{"formula": "cubic Y2O3", "sg": "Ia-3", "case": "Ca on Y's site next to N on O's site, charge +1, spin 1/2, on the Y site with 6 O at a mean 2.28 Å, about C1 symmetry, nucleus: Y with 6 O at 2.24 to 2.35 Å, 5.01 Å from the atom with the most spin", "xc": "DD-PBE0 on HSE06 geometries", "remark": "the isotropic part lacks core polarization", "A_iso(⁸⁹Y) [MHz]": -1.60, "⁸⁹Y uniaxial hyperfine constant (A∥ − a_iso)/2 [MHz]": -0.17}
{"formula": "alpha-Al2O3", "sg": "R-3c", "case": "Cl on O's site next to Y on Al's site, charge +2, spin 1/2, about C1 symmetry, nucleus: Y with 9 O at 2.07 to 3.01 Å and 1 Cl at 2.55 Å, part of the defect, 4.1 Å from the atom with the most spin", "xc": "PBEsol on HSE06 geometries", "remark": "the isotropic part lacks core polarization", "A_iso(⁸⁹Y) [MHz]": -6.24, "⁸⁹Y uniaxial hyperfine constant (A∥ − a_iso)/2 [MHz]": -4.17}
{"formula": "anatase (titania)", "case": "yttrium–yttrium defect pair (Y_{Ti}–Y_{Ti}), charge -1, spin 1/2, about C1 symmetry, nucleus: Y with 6 O at 2.09 to 2.37 Å, part of the defect, 2.37 Å from the atom with the most spin", "xc": "r²SCAN on HSE06 geometries", "remark": "the isotropic part lacks core polarization", "A_iso(⁸⁹Y) [MHz]": 4.42, "⁸⁹Y uniaxial hyperfine constant (A∥ − a_iso)/2 [MHz]": -0.41}
{"formula": "HfO2 (hafnium dioxide)", "sg": "Pca21", "case": "yttrium–yttrium defect pair (Y_{Hf}–Y_{Hf}), charge -1, spin 1/2, about C1 symmetry, nucleus: Y with 8 O at 2.15 to 3.02 Å, part of the defect, 2.38 Å from the atom with the most spin", "xc": "HSE06", "remark": "this charge is never the stable one; the electron may be partly the host's own; the isotropic part lacks core polarization", "A_iso(⁸⁹Y) [MHz]": 1.31, "⁸⁹Y uniaxial hyperfine constant (A∥ − a_iso)/2 [MHz]": -0.54}
{"formula": "ordered Hf0.5Zr0.5O2", "sg": "Pc", "case": "vacancy–yttrium defect pair (V_{O}–Y_{Zr}), polar orthorhombic phase, Hf and Zr in alternate (001) planes, charge +2, spin 1/2, on the O site with 1 Hf and 2 Zr at a mean 2.11 Å, about C1 symmetry, nucleus: Y with 7 O at 2.18 to 2.79 Å, part of the defect, 2.35 Å from the atom with the most spin", "xc": "r²SCAN on HSE06 geometries", "remark": "the isotropic part lacks core polarization", "A_iso(⁸⁹Y) [MHz]": 0.99, "⁸⁹Y uniaxial hyperfine constant (A∥ − a_iso)/2 [MHz]": -0.67}
{"formula": "wurtzite AlN", "sg": "P63mc", "case": "Hf on Al's site next to Y on Al's site, charge -1, spin 1, about Cs symmetry, nucleus: Y with 5 N at 2.18 to 2.97 Å, part of the defect, 2.92 Å from the atom with the most spin", "xc": "r²SCAN on HSE06 geometries", "remark": "hardly checked against measurements for such a metal; the orbital term is left out, and may be large; the isotropic part lacks core polarization", "A_iso(⁸⁹Y) [MHz]": -14.9, "⁸⁹Y uniaxial hyperfine constant (A∥ − a_iso)/2 [MHz]": -3.57}